Simulation summary

[HSE06 ΔSCF on r²SCAN geometries] amorphous In-Ga-O with In:Ga = 1:2, hydroxyl's O at an O vacancy holding two H (charge +2) (remark: a learned potential made the glass; without the cell's charged background, about 0.2 eV higher per unit of positive charge; some sites aren't minima in HSE06; some sites include a lasting rearrangement of the glass): O 1s BE shift vs. the defect-free film's O mean (average of 8 sites) = 1.26 eV, O 1s core-level shift (CLS) from the mean O 1s BE of the defect-free film, minimum across 8 sites = 0.67 eV, O 1s core-level binding energy shift relative to the O average in the defect-free film (maximum over 8 sites) = 1.97 eV
[HSE06 ΔSCF on r²SCAN geometries] α-quartz GeO2 (space group P3_121), phosphorus–yttrium defect pair (P_Ge–Y_Ge), charge 0, atom: O with 1 P at 1.49 Å and 1 Y at 2.20 Å, 1.5 Å from the defect (remark: such values missed their lab check): O 1s XPS chemical shift relative to the defect-free host = 0.15 eV